crystal  space group  functional  result
monoclinic Y6Ge2SbS3  #12  DFT (r2SCAN)  N(E_F) including spin-orbit coupling 0.18 per eV per atom
cubic HfWZn4  #216  DFT (r2SCAN)  N(E_F) including spin-orbit coupling 0.43 per eV per atom; cohesive energy including spin-orbit coupling 3.37 eV/atom
HfTaCu  P4/nmm  DFT (r2SCAN)  N(E_F) including spin-orbit coupling 0.80 per eV per atom; cohesive energy including spin-orbit coupling 5.88 eV/atom
monoclinic ScHf6N  #15  DFT (r2SCAN)  N(E_F) including spin-orbit coupling 0.69 per eV per atom; cohesive energy including spin-orbit coupling 6.13 eV/atom
tetragonal BeIn2Po4  #82  r2SCAN+rVV10  N(E_F) including spin-orbit coupling 0.002 per eV per atom
hexagonal Y3Mg3Ir2Pt  #189  DFT (r2SCAN)  N(E_F) including spin-orbit coupling 0.57 per eV per atom; cohesive energy including spin-orbit coupling 4.72 eV/atom
tetragonal Zr2Ni3IrSi4  #115  DFT (r2SCAN)  N(E_F) including spin-orbit coupling 0.28 per eV per atom; cohesive energy including spin-orbit coupling 5.87 eV/atom
tetragonal MgHf2Zr3  #123  DFT (r2SCAN)  N(E_F) including spin-orbit coupling 1.03 per eV per atom; cohesive energy including spin-orbit coupling 5.06 eV/atom